{"formula": "AgFeAs", "sg": "P4/nmm", "case": "(001) surface, 18.3 Å film", "xc": "DFT-LDA", "remark": "doubtful", "surface energy [J/m²]": 1.01}